Calculated properties

crystal & space group & system & functional & remark & result \\
\hline
bare Ge(100), with buckled dimers (p(2×2)) & - & N atom (in C4H13N2Si; bonded to 2 C and Si, and to Ge of the surface) of the adsorbed product of the step SiH(NMe2)3 → SiH(NMe2)2* + NMe2*, coverage 0.78 per nm² & HSE06 ΔSCF on r2SCAN+rVV10 geometries & its lab check passed, but had no case like this; the product may have lower forms & core-level N 1s binding energy (from the vacuum level of the adsorbate-free surface, calibrated to one measured line) 404.42 eV \\
clean (001) surface of monoclinic HfO$_{2}$ & - & ordered monolayer of the phosphonic acid C6H6F9O3P (R-PO(OH)2 → RPO3H* + H*, R = 1H,1H,2H,2H-perfluorohexyl, H* on a surface anion), 2.53 molecules/nm², 2 per cell & BEEF-vdW on rev-vdW-DF2 geometries & this kind of calculation missed its lab check; such changes were mostly too negative; the surface may rebuild to a lower form; protons moved, so the layer isn't quite the equation's product; includes a rearrangement of the surface & change in work function on coating (the step in the vacuum level, with no band bending) -1.01 eV \\
H_i near the a-Al$_{2}$O$_{3}$/1L-MoS$_{2}$ interface & - & 0.3 Å from interface 2 on the monolayer MoS$_{2}$ side, q = +1: bonded to 1 O, q = -1: bonded to 1 S & HSE06+D3(BJ) & one site in one model; a metastable level; this method missed its lab check; includes rebonding & mass-weighted displacement ΔQ between the charge states (0/-1) 3.9 amu^½ Å \\
rock-salt magnesia & - & S–vacancy pair moving on the O sublattice, path: the lowest for long-range travel, charge 0 & DFT-HSE06 & not checked against measurements & migration barrier 4.97 eV \\
(111) surface of β-PbF$_{2}$ & - & reaction Pb* + 2 F* + TMEDA(g) → Pb vacancy + PbF2(TMEDA)(g) (TMEDA = tetramethylethylenediamine) at a top Pb atom (originally bonded to 7 F), simulation cell with a 1.35 nm² cross-section parallel to the surface & RPBE//r2SCAN+rVV10 & not checked against measurements; the vacancy's form may be peculiar to r2SCAN+rVV10 & overall reaction energy per atom removed 2.22 eV \\
hydroxylated anatase TiO2(001), with 4.7 terminal OH per nm² & - & C atom (in C11H18OTi; bonded to 3 H and O) of the adsorbed product of the step O-H* + O-Ti(C5Me5)(OMe)2* → (O)2Ti(C5Me5)(OMe)* + MeOH (earlier: Ti(C5Me5)(OMe)3 binds at O-H and loses OMe as MeOH), coverage 0.78 per nm² & r2SCAN ΔSCF on r2SCAN+rVV10 geometries & its lab check passed, but had no case like this; the real surface's full reconstruction is left out; the product may have lower forms & core-level C 1s binding energy (from the vacuum level of the adsorbate-free surface, calibrated to one measured line) 291.81 eV \\
surface-hydroxylated α-Al$_{2}$O$_{3}$(0001) with bridge-bonded OH at an areal density of 15.3 nm⁻² & - & band of the bend of OH bonded to two Al (the highest in wavenumber of 3 such; one mode per cell) at the reacting site before the step O-SiMe3* + AlMe3 → O-AlMe2* + SiMe4 (earlier: SiMe3(NMe2) binds at O-H and loses NMe2 as HNMe2), cell covering 1.4 square nanometres & r2SCAN+rVV10 & such values missed their lab check in r2SCAN+rVV10 & harmonic wavenumber 949 cm-1 \\
gas-phase reaction Sc(N(CH$_{3}$)$_{2}$)3 + CH$_{3}$OH → Sc(N(CH$_{3}$)$_{2}$)2(CH$_{3}$O) + HN(CH$_{3}$)$_{2}$ & - & - & r2SCAN-D4//ωB97X-D3(BJ) & the same calculation in ωB97M-V missed its lab check on transition metals' reaction enthalpies & reaction enthalpy at 298 K -80.9 kJ/mol \\
4H-carborundum & P6$_{3}$mc & $\mathrm{Ti_{Si}}$-$\mathrm{P_{C}}$ complex, 4H polytype, charge 0, spin 1/2, on the quasi-cubic site of C and the quasi-cubic site of Si, about Cs symmetry, nucleus: C with 3 Si at 1.83 to 1.84 Å and 1 Ti at 2.04 Å, 2.04 Å from the atom with the most spin, mean of 2 alike & r2SCAN on HSE06 geometries & not fully relaxed & net spin on the atom (in its Voronoi cell) 0.028 electrons \\
ordered Mg$_{0.75}$Cd$_{0.25}$Te & P-43m & $\mathrm{Si_{Mg}}$, ordered alloy, elemental reference states for all atomic chemical potentials & r2SCAN+rVV10 with HSE06 band edges & not checked against measurements & formation energy with Fermi level in mid gap 3.56 eV; most stable charge with Fermi level in mid gap 1 e \\
HCOOH adsorbed on Ru(0001) precovered with 1.3 dmpd per nm² & - & 1.59 nm² cell, dmpd: 2,4-dimethylpentadienyl & optB88-vdW//rev-vdW-DF2 & the same calculation in rev-vdW-DF2 missed its lab check on clean surfaces; the clean surface's cell may differ in width & change in adsorption energy from the clean surface (positive if weaker) -0.05 eV \\
the reaction IrCl3* → IrCl2* + Cl* on Ir(111) precovered with 21.3 B per nm² & - & 1.03 nm² cell & r2SCAN+rVV10//rev-vdW-DF2 & the same calculation in rev-vdW-DF2 missed its lab check on clean surfaces' barriers; the barrier may be too high, as the path starts above the reactants' lowest state; the saddle has no imaginary mode on a rigid slab; the surface itself rearranges; the search may have missed a lower arrangement of the layer; the clean surface's value is doubtful & energy of the transition state less that on the clean surface, both relative to the gas -0.88 eV \\
ceria (cerium(IV) oxide) & Fm-3m & $\mathrm{B_{i}}$ & DFT-HSE06 & r2SCAN misplaces the host's 4f levels; a lower state may be missing; the host's gap may be too narrow; this method missed its lab check & transition level above valence band (+3/+2) 2.65 eV; transition level below conduction band (+3/+2) 0.98 eV; transition level above valence band (+2/+1) 2.98 eV; transition level below conduction band (+2/+1) 0.65 eV \\
In-Zn-O in the amorphous phase (In:Zn at. ratio 1:5) & - & O atom (bonded to 4 Zn at 1.92 to 2.16 Å), sample 3, generated by quenching, no defect introduced & r2SCAN with semicore states & such values missed their lab check; a learned potential made the glass & quadrupole coupling C_Q of ¹⁷O 2.76 MHz \\
amorphous oxide with a metal composition of In:Ga:Zn = 5:1:3 & - & O atom (bonded to 1 In and 2 Zn; 3.34 Å from the defect) at an O vacancy with one H 3.8 Å away (charge -1; as H on metal; the missing O was bonded to 1 Ga and 2 Zn; the metals nearest to the vacant site are In at 1.6 Å, In at 1.8 Å, Zn at 1.9 Å, Zn at 3.5 Å and In at 3.6 Å) & DFT-r2SCAN & such values missed their lab check; a learned potential made the glass; it may ionize in a larger cell; metals trap two of the electrons, and in HSE06 such forms are almost never as stable as charge +1 & quadrupole coupling C_Q of ¹⁷O 2.68 MHz; field-gradient asymmetry η 0.59 \\
perovskite BaZrO3 with 1 Nb for Zr and 1 N for O in 8 formula units & - & lowest arrangement found, stress-free, space group P4, pseudocubic axes a ≤ b ≤ c, single domain at 0 K and fixed strain & r2SCAN+rVV10 with PBEsol's Born charges and ε∞ & this method missed its lab check & mean static permittivity 54.1; static permittivity along a 58.3; static permittivity along b 58.3; static permittivity along c 45.6 \\